Calculated properties

* Ca5Ge3 in I4/mcm, aluminum substitutional on germanium (9-fold site), site fraction 1/12: DFT (r2SCAN) substitutional energy 1.69 eV
* Ru2Co2NiSi10, (110) film, about 9 Å thick (on the ordered crystal's own axes): vdW-DF near-Fermi-level density of states (DOS, window half-width ≈ 0.2 eV) 0.415 states/eV per atom
* α-boron in R-3m: DFT (r2SCAN) a-axis length 4.900 Å, c-axis lattice parameter 12.52 Å [experiment: a = 4.908, c = 12.567 Å (α-rhombohedral, hexagonal axes)]
* Ba2LaPd4Sn3 in C222, Cs substituting for Ba, 1 in 6: DFT-PBEsol substitutional energy 1.83 eV